| Compound | Symmetry | Case | Theory | Remark | Result |
|---|---|---|---|---|---|
| NbW | P4/mmm | - | PBEsol | - | density of states within about 0.2 eV of the Fermi level 0.637 states/eV per atom; mean Fermi velocity 7.424 10⁵ m/s |
| In3PSb2 | I4/mmm | - | r2SCAN | - | density of states within about 0.2 eV of the Fermi level 0.551 states/eV per atom |
| full-Heusler Co2CrSi | - | - | PBE | - | density of states within about 0.2 eV of the Fermi level 0.546 states/eV per atom; mean Fermi velocity 1.970 10⁵ m/s; spin polarisation near the Fermi level 99.67 %; largest spin moment on one atom 2.057 μB |
| WC-type tantalum arsenide | - | - | r²SCAN+rVV10 | - | density of states within about 0.2 eV of the Fermi level 0.139 states/eV per atom |
| Ag2ZnPbS4 | I-42m | (100) in-plane biaxial strain of +2.4% | r2SCAN | doubtful | density of states within about 0.2 eV of the Fermi level 0.178 states/eV per atom |
| TaNiGe2 | I4/mmm | - | PW91 | - | density of states within about 0.2 eV of the Fermi level 0.845 states/eV per atom; mean Fermi velocity 2.716 10⁵ m/s |
| ZrPtSe4 | P-3m1 | - | vdW-DF-cx | - | density of states within about 0.2 eV of the Fermi level 0.177 states/eV per atom |
| AuCu3-type YTl3 | Pm-3m | - | PBEsol | - | density of states within about 0.2 eV of the Fermi level 0.464 states/eV per atom; Drude plasma energy (mean over directions) 6.404 eV; resistivity times mean free path, ρλ (mean over directions) 11.59 10⁻¹⁶ Ω m² |
| NbWO5 | Amm2 | on the lattice of RuWO5 | PBE | - | density of states within about 0.2 eV of the Fermi level 0.359 states/eV per atom |
| C15 ZrMo2 | Fd-3m | ε_[110] = -1.6%, uniaxial | r2SCAN | - | density of states within about 0.2 eV of the Fermi level 0.510 states/eV per atom; energy relative to the unstrained cell 2.744 meV/atom; uniaxial stress, positive in tension -2.919 GPa |
| In4PbSiP4 | Amm2 | - | PBEsol | doubtful | density of states within about 0.2 eV of the Fermi level 0.305 states/eV per atom |
| FeIrPt2 | Fm-3m | on the lattice of FeIrNi2 | PBE | - | density of states within about 0.2 eV of the Fermi level 0.962 states/eV per atom; mean Fermi velocity 3.859 10⁵ m/s; spin polarisation near the Fermi level -10.49 %; largest spin moment on one atom 2.438 μB |